Crystal & Symmetry & Case & Theory & Remark & Minimum distance from Cu to its nearest neighbors [Å] & Maximum first-shell bond length around copper [Å] \\
\hline
PdCu5Sn2 & Pm & - & r²SCAN & - & 2.573 & 2.939 \\
CuSn$_{3}$ & C2/m & - & GGA-PBEsol & - & 2.678 & 2.687 \\
ordered CuInSe$_{1.5}$S$_{0.5}$ & C2 & - & GGA-PBE & - & 2.289 & 2.460 \\
Ni3Ag2CuSn2 & Pm & - & GGA-PBEsol & - & 2.573 & 2.791 \\
Au$_{2}$Cu$_{3}$NiSn$_{2}$ & Pm & - & GGA-PBE & - & 2.666 & 3.161 \\
NiCu$_{7}$ & C2/m & - & GGA-PBEsol & - & 2.503 & 2.540 \\
ordered CuIn$_{0.75}$Al$_{0.25}$O$_{2}$ & C2/m & - & GGA-PBEsol & - & 1.811 & 1.862 \\
Cu$_{2}$Ag$_{5}$In$_{3}$ & Pm & - & GGA-PBE & - & 2.671 & 3.135 \\
2H-CuInO$_{2}$ & P6$_{3}$/mmc & -3% equibiaxial strain in (0001) & GGA-PBEsol & doubtful & 1.842 & 1.842 \\
AgCuSnSe$_{3}$ & Cm & - & GGA-PBEsol & - & 2.373 & 2.421 \\
Ru3Cu4Al3 & Pm & - & r²SCAN & - & 2.451 & 3.035 \\
CuGaSeTe & Cc & - & GGA-PBE & - & 2.445 & 2.587 \\
Ni$_{2}$Cu$_{3}$ & C2/m & - & GGA-PBE & - & 2.516 & 2.553 \\
PdAu$_{4}$Cu$_{3}$Sn$_{4}$ & C2/m & - & GGA-PBE & - & 2.679 & 2.964 \\
Cu$_{2}$CdSnO$_{4}$ & C2/m & - & GGA-PBEsol & doubtful & 1.840 & 1.851 \\
CoCuTe$_{4}$ & P2$_{1}$/c & - & GGA-PBEsol & - & 2.642 & 2.777 \\